First-principles data

r²SCAN+rVV10 gives TiAl(101) on Si2N2O(110) (sinoite structure) (remark: this method failed its lab check) a W$_{sep}$ of 2.32 J/m^2, a W$_{adh}$ (upper limit 2 × metal surface energy) of 2.32 J/m^2 and a contact angle (CA) of 82 deg. HSE06+SOC predicts that GaAs0.3125P0.6875/In0.875Ga0.125P on GaAs(001) has a CBM of In$_{0.875}$Ga$_{0.125}$P relative to GaAs$_{0.3125}$P$_{0.6875}$ of -0.300 eV, a VBM of GaAs$_{0.3125}$P$_{0.6875}$ relative to In$_{0.875}$Ga$_{0.125}$P of 0.137 eV, a theoretical E$_g$(GaAs$_{0.3125}$P$_{0.6875}$) of 1.656 eV and a theoretical E$_g$(In$_{0.875}$Ga$_{0.125}$P) of 1.493 eV.